Within r²SCAN, a Zn atom (bonded to 5 O; to 4 O without the defect; 2.67 Å from the defect) at interstitial H (charge -1; as a hydroxyl; nearest metals Zn at 2.5 Å, Zn at 2.6 Å, Zn at 2.7 Å, Zn at 2.7 Å and Zn at 2.8 Å) in amorphous In-Zn oxide (In:Zn = 1:3) (remark: such values missed their lab check; a learned potential made the glass; it may ionize in a larger cell; metals trap two of the electrons, and in HSE06 such forms are almost never as stable as charge +1; includes a lasting rearrangement of the glass) is found to have a quadrupole coupling C_Q of ⁶⁷Zn of -32.3 MHz and a field-gradient asymmetry η of 0.83. Within r²SCAN, interstitial Be at the As core of the 90° Shockley partial in GaAs (space group F-43m) (Burgers vector 1/6⟨112⟩, line along ⟨110⟩, glide plane (111), core structure: glide set, with the double-period reconstruction, one defect per 16.0 Å of line) is found to have a distance from Be to its nearest atom (at the core, charge -2) of 2.08 Å, a Löwdin charge of Be (at the core, charge -2) of 1.38 e, a distance of its best site from the core's centre (charge -2) of 1.2 Å and an excess Voronoi volume of its best site in the clean core (charge -2) of 2.6 %. A Mg–N defect pair (Mg$_{Al}$–N$_{O}$) in alpha-Al$_2$O$_3$ (charge -1, spin 1/2, about C1 symmetry, nucleus: Al with 1 N at 1.88 Å and 5 O at 1.88 to 1.97 Å, 1.88 Å from the atom with the most spin) was studied in HSE06, where its quadrupole coupling eQVzz/h of ²⁷Al equals -5.85 MHz, its field-gradient asymmetry η equals 0.36, its net spin on the atom (in its Voronoi cell) equals 0.003 electrons, its net s spin on the atom (in its PAW sphere) equals -0.003 electrons, its net p spin on the atom (in its PAW sphere) equals -0.003 electrons and its net d spin on the atom (in its PAW sphere) equals 0.002 electrons. AlGaSSe$_2$ monolayer (α-In$_2$Se$_3$ type, Se-Al-S-Ga-Se bottom to top) (relaxed starting from the polar arrangement, bottom metal 4-fold, top metal 6-fold coordinated) was studied in LDA (remark: not checked against measurements; another form is lower than the polar one), where its lattice constant equals 3.688 Å, its thickness between its outer atomic planes equals 6.05 Å, its height of the middle anion above the metals' mean equals 0.337 Å, its out-of-plane 2D polarization (positive upward) equals -12.20 pC/m and its electrostatic potential step (vacuum above minus below) equals -1.378 V. Within HSE06 at r²SCAN's lattice, C on O's site next to La on Hf's site in HfZrO4 (space group Pc) (polar orthorhombic phase, Hf and Zr in alternate (001) planes, charge +1, at a 4-fold site of O, C1 symmetry, local vibrational mode: the only one) (remark: its lab check passed, but had no case like this) is found to have a harmonic wavenumber of 922 cm-1. Within r²SCAN+rVV10 on r²SCAN geometries, the recoil ejection of S from the surface of copper (110) (clean starting surface, added sulfur coverage 8.4 nm⁻²) (sulfur at the very top of the slab, attached through 4 S–Cu bonds, recoiling perpendicularly outward, 0 K, 0.72 nm² cell) (remark: the same calculation in r2SCAN missed its lab check on differences between elements' cohesive energies) is found to have a frozen-atom removal energy (to take neutral S far away with every atom frozen) of 5.06 eV. A Li–Mn defect pair (Li$_{Ga}$–Mn$_{Ga}$) in alpha-GaN (charge -2, spin 2, about Cs symmetry, nucleus: Ga with 4 N at 1.89 to 1.97 Å, 3.13 Å from the atom with the most spin, mean of 2 alike) was studied in DD-PBE0 on HSE06 geometries (remark: the isotropic part lacks core polarization), where its isotropic ⁶⁹Ga hyperfine coupling a equals 11.4 MHz and its axial ⁶⁹Ga hyperfine coupling b (A∥ = a + 2b) equals 0.78 MHz. Within optB88-vdW on rev-vdW-DF2 geometries, an ordered monolayer of the phosphonic acid C10H6F17O3P (R-PO(OH)2 → RPO3* + H2, R = 1H,1H,2H,2H-perfluorodecyl) on (110) face of bare tantalum (3.72 molecules per square nanometre, with 2 in the computational cell) (remark: not checked against measurements) is found to have a reaction energy per molecule (from the uncoated surface and the gas, negative if favourable) of -5.22 eV. AlH(CH$_3$) adsorbed on the CH$_2$CHCH$_2$-precovered (3.2 nm⁻²), Al/Ni-terminated NiAl(110) surface (supercell area of 0.94 nm²) was studied in optB88-vdW//rev-vdW-DF2 (remark: the same calculation in rev-vdW-DF2 missed its lab check on clean surfaces), where its formation energy (against Al(s) and CH4(g)) equals -0.68 eV and its change in adsorption energy from the clean surface (positive if weaker) equals -0.14 eV. Within HSE06-D3(BJ)//r²SCAN+rVV10, the reaction SiH2CH3* + H* → SiH2* + CH4(g) (elimination from an adsorbed fragment; the group's CH3 leaves with the other site's H) at two neighbouring rebonded atoms at a step's foot (Si-SiH2CH3 and Si-H) on stepped Si(001)-(2×1) with rebonded SB steps, H-terminated except at the reaction site (4.73 nm² supercell) (remark: not checked against measurements; other bonds change too; the path's product lies well above the lowest) is found to have a reverse barrier (from the adsorbed products) of 1.84 eV. the Ge-H bond of GeH$_3$-H broken by aqueous HF$_2$⁻ in the presence of NH$_4$⁺ (with 3 extra waters treated explicitly, 1 mol L⁻¹ preassembled etchant, direct pathway involving no adduct) was studied in DLPNO-CCSD(T)/CBS//B3LYP-D4 plus ωB97M-V/SMD solvation (remark: this method missed its lab check; the change with temperature is unreliable; ωB97M-V's barriers for Ge and SiGe are far above those from measured etch rates), where its log10 of the Eyring rate per bond in s⁻¹ (80 °C, 1 mol/L of preassociated etchant) equals -9.6. one iridium atom adsorbed on a 1T-phase HfS$_2$ monolayer was studied in transition-state theory on PBEsol (remark: the same calculation in r2SCAN+rVV10 missed its lab check on barriers; the prefactor is assumed, and may be tenfold off), where its rate per path of hopping in the easiest direction (25 °C) equals 270 s⁻¹, its rate per path of hopping in the easiest direction (100 °C) equals 41000 s⁻¹, its rate per path of hopping in the easiest direction (250 °C) equals 1.4e+07 s⁻¹ and its rate per path of hopping in the easiest direction (400 °C) equals 3.6e+08 s⁻¹.